Simulation summary

At the r²SCAN level, Ga4PtRuSc2 (Amm2) shows a ⟨V_Bader⟩(Sc) of 11.4 Å³, a ⟨V_Bader⟩(Ru) of 21.7 Å³, a ⟨V_Bader⟩(Pt) of 24.1 Å³ and a ⟨V_Bader⟩(Ga) of 16.4 Å³.
At the r²SCAN level, MnSe4Zn3 (I-42m) shows a ⟨V_Bader⟩(Zn) of 14.7 Å³, a ⟨V_Bader⟩(Mn) of 15.3 Å³ and a ⟨V_Bader⟩(Se) of 31.9 Å³.
According to r²SCAN, GaPd6Pt3 (P2_1/m) has a ⟨V_Bader⟩(Pd) of 14.6 Å³, a ⟨V_Bader⟩(Pt) of 16.7 Å³ and a ⟨V_Bader⟩(Ga) of 11.0 Å³.
According to r²SCAN, NbTa5W6 (Immm) has a ⟨V_Bader⟩(Ta) of 14.7 Å³, a ⟨V_Bader⟩(Nb) of 14.1 Å³ and a ⟨V_Bader⟩(W) of 18.9 Å³.
At the r²SCAN level, La5Si3C (P63/mcm) shows a ⟨V_Bader⟩(La) of 24.0 Å³, a ⟨V_Bader⟩(Si) of 35.1 Å³ and a ⟨V_Bader⟩(C) of 18.5 Å³.
According to r²SCAN, KPt3AlO8 (Cm) has a ⟨V_Bader⟩(K) of 18.1 Å³, a ⟨V_Bader⟩(Pt) of 12.5 Å³, a ⟨V_Bader⟩(Al) of 3.4 Å³ and a ⟨V_Bader⟩(O) of 11.6 Å³.
According to r2SCAN+rVV10, AgBiS3Sr (P2_1/m) has a ⟨V_Bader⟩(Ag) of 18.4 Å³, a ⟨V_Bader⟩(Sr) of 19.1 Å³, a ⟨V_Bader⟩(Bi) of 21.1 Å³ and a ⟨V_Bader⟩(S) of 29.1 Å³.
According to r2SCAN+rVV10, AgGa4Se7 (Pmn21) has a ⟨V_Bader⟩(Ag) of 26.0 Å³, a ⟨V_Bader⟩(Ga) of 14.4 Å³ and a ⟨V_Bader⟩(Se) of 32.1 Å³.